Compound; Symmetry; System; Functional; Result
orthorhombic Al2BGa3P6; Pmm2, #25; -; GFN1-xTB (tight binding); θ_D from elastic constants 444.1 K
rhombohedral As2Ba4BrH; R-3m, #166; +3% biaxial strain in the (0001) plane; r2SCAN+D4; "energy relative to the unstrained structure 7.564 meV/atom; average in-plane stress (σ_xx + σ_yy)/2 (tensile > 0) 1.064 GPa"